DFT results

## NiCu2Zn3 (P4/mmm), (110) surface, 7.5 Å film
MS1 results
remark: doubtful: it includes the strain energy of another functional's geometry
γ_surf: 1.54 J/m²

## VTi2C (11-20) surface (P63/mmc, no. 194), film thickness 7.3 Å
AM05 results
remark: doubtful: it includes the strain energy of another functional's geometry
γ_surf: 2.38 J/m²

## AlIrSc2 (110) surface (P4/mmm, no. 123), film thickness 11.6 Å
HSE06 results
remark: doubtful: it includes the strain energy of another functional's geometry
γ_surf: 1.54 J/m²

## Hg3CdSe2Te2 (11-20) surface (R3m, no. 160), film thickness 8.9 Å
r²SCAN results
γ_surf: 0.16 J/m²

## CdBaOS (11-20) surface (P63mc, no. 186), film thickness 6.3 Å
SevenNet-0 (machine-learned potential) results
γ_surf: 0.47 J/m²

## U2Ir2Sn (P4/mbm), (100) surface, 3.8 Å film
rVV10 results
remark: doubtful
γ_surf: 1.75 J/m²

## Co5Ir2 (001) surface (C2/m, no. 12), film thickness 5.6 Å
PBEsol results
γ_surf: 3.05 J/m²

## Ti2VO6 (Pnnm), (100) surface, 9.3 Å film
optB88-vdW results
remark: doubtful: it includes the strain energy of another functional's geometry
γ_surf: 1.16 J/m²

## Cu5Ru (100) surface (C2/m, no. 12), film thickness 3.8 Å
optB88-vdW results
remark: doubtful: it includes the strain energy of another functional's geometry
γ_surf: 1.65 J/m²

## La2NBi (P4/nmm), (100) surface, 7.2 Å film
PBEsol results
γ_surf: 0.95 J/m²

## silver(I) permanganate (010) surface (P21/c, no. 14), film thickness 8.3 Å
r²SCAN results
γ_surf: 0.27 J/m²

## Cu3Ni2Pt (010) surface (Cm, no. 8), film thickness 7.8 Å
MACE-MPA-0 (machine-learned potential) results
γ_surf: 1.83 J/m²